DFT results

* Cd₂ClP₃ in C2/c: hybrid DFT (HSE06) enthalpy of formation -0.45 eV atom⁻¹
* As₂BK₂Li in Immm: r2SCAN+rVV10 enthalpy of formation -0.42 eV atom⁻¹
* LiAsO2 in Iba2: DFT (r2SCAN) enthalpy of formation -1.72 eV atom⁻¹
* B₄Fe₂Mo in Immm: DFT (r2SCAN) enthalpy of formation -0.32 eV atom⁻¹
* Br₄LiMn in I4̄: r2SCAN+U enthalpy of formation -1.09 eV atom⁻¹
* Ca₂HgN in R3̄m: r2SCAN+rVV10 enthalpy of formation -0.83 eV atom⁻¹
* AlO₄P in P2₁: DFT (r2SCAN) enthalpy of formation -2.85 eV atom⁻¹; vs measured: AlO4P (berlinite, hexagonal, P3121): formation enthalpy = -1734 kJ/mol (298 K)
* InMgO₉P₃ in P6̄c2: DFT (r2SCAN) enthalpy of formation -2.34 eV atom⁻¹
* AcF₆H₃ in Pm3̄: hybrid DFT (HSE06) enthalpy of formation -2.77 eV atom⁻¹
* BrFNb₂O₄ in Cm: r2SCAN+D4 enthalpy of formation -2.68 eV atom⁻¹
* LiTiPd2 in I4/mmm: DFT (r2SCAN) enthalpy of formation -0.53 eV atom⁻¹
* GaInSe₄Zn in I4̄: DFT (r2SCAN) enthalpy of formation -0.77 eV atom⁻¹
* LuCo2Si2 in I4/mmm: DFT (PBEsol) enthalpy of formation -0.88 eV atom⁻¹
* CdISbSe₂ in R3m: DFT (r2SCAN) enthalpy of formation -0.48 eV atom⁻¹
* post-perovskite IrNaO₃: DFT (PBEsol) enthalpy of formation -1.12 eV atom⁻¹
* Pb2GeS4 in P21/c: r2SCAN+rVV10 enthalpy of formation -0.59 eV atom⁻¹
* AsCaHMn in R3̄m: DFT (r2SCAN) enthalpy of formation -0.78 eV atom⁻¹
* CaSb₂Zn₂ in P3̄m1: r2SCAN+rVV10 enthalpy of formation -0.55 eV atom⁻¹
* CoSiTh in P6₃/mmc: DFT (r2SCAN) enthalpy of formation -0.61 eV atom⁻¹
* LiBiTe2 in Cm: r2SCAN+D4 enthalpy of formation -0.56 eV atom⁻¹
* AsGa₂LiSe₂ in I4̄m2: hybrid DFT (HSE06) enthalpy of formation -0.83 eV atom⁻¹
* cubic Laves phase HfZn₂: DFT (PBE) enthalpy of formation -0.22 eV atom⁻¹
* NbTcO6 in R3: r2SCAN+rVV10 enthalpy of formation -1.97 eV atom⁻¹
* Bi₃BrI in C2/m: r2SCAN+rVV10 enthalpy of formation -0.33 eV atom⁻¹